First-principles data

compound  symmetry  theory  elastic stiffness c33 [GPa]  elastic stiffness c44 [GPa]  ν (Hill average)
scandium titanium nitride (Sc₃Ti₅N₈)  R-3m  HSE06  547.5  202.6  0.204